Computed values

## β-Si3N4 (space group P63/m), C on N's site next to Ge on Si's site, charge 0, spin 1/2, on the N site with 3 Si at a mean 1.73 Å, about Cs symmetry
r2SCAN on HSE06 geometries results
total spin population on the C atoms: 0.74 electrons
total spin population on the Ge atoms: 0.01 electrons
total spin population on the N atoms: 0.23 electrons
total spin population on the Si atoms: 0.03 electrons

## InGaZnO4 (space group P2/m), W on In's site next to a vacancy of Zn, Ga and Zn ordered in rows, charge +1, on the In site with 6 O at 2.17 to 2.23 Å, atom: O with 2 Ga at 1.83 to 1.84 Å and 1 Zn at 2.15 Å, 2.1 Å from the defect
r2SCAN results
ground-state q_Bader(O): -1.27 e
shift in the QTAIM atomic charge of O from its value in the defect-free crystal: 0.03 e

## CHCHO/Mo(111)
rev-vdW-DF2 results
net charge of the adsorbed species by Bader analysis: -1.03 e
work function change upon adsorption at one adsorbate per 1.2 nm²: -0.08 eV
highest harmonic wavenumber of the adsorbate: 2951 cm⁻¹

## reaction Ru(EtCp)(dmpd)* → Ru(cyclo[C(CHCH3)CHCHCHCH])(dmpd)* + H* on Ru(0001) precovered with 5.0 O per nm², 1.59 nm² cell, dmpd: 2,4-dimethylpentadienyl
r2SCAN+rVV10//rev-vdW-DF2 results
remark: the same calculation in rev-vdW-DF2 missed its lab check on clean surfaces' barriers; the barrier may be too high, as the path starts above the reactants' lowest state
activation barrier relative to the adsorbed reactant: 0.73 eV
ΔΔE_TS (covered − clean, each vs. gas phase): 0.44 eV

## gas-phase EI fragmentation COS + e⁻ → [CS]⁺ + O + 2e⁻
r2SCAN-D4//ωB97X-D3(BJ) results
remark: not checked against measurements
thermodynamic threshold energy at 0 K: 18.50 eV

## adsorbate-free Si(001)-(2x1), band of the symmetric C-H stretch of CH3 bonded to Si (one mode per cell) at the reacting site after the step SiH3CH3(g) → SiH2CH3* + H* (at the two atoms of one dimer (bare Si and bare Si)), 2.4 nm² cell
r2SCAN+rVV10 results
remark: not checked against measurements; this method's intensities are noisy on Si and Ge, and weak ones by twofold or more; the product may have lower forms
IR band intensity per simulation cell (electric field along the surface normal): 2.0 km/mol

## O dangling bond (backed by one Si) near the interface of SiO2 on Si(111), 4.2 Å into the amorphous SiO2 from interface 1
r2SCAN results
remark: one site in one model; one charge is only metastable; the defect moves or rebonds away from this site; the same calculation in HSE06 missed its lab check
thermodynamic charge-state transition energy (+1/-1) from the top of the silicon valence band: 1.02 eV

## the gas-phase dissociative ionization e⁻ + HfCl3(OSiMe3) → HfCl2(OSiMe3) + Cl⁺ + 2 e⁻
r2SCAN-D4//ωB97X-D3(BJ) results
remark: not checked against measurements
thermodynamic threshold energy at 0 K: 18.34 eV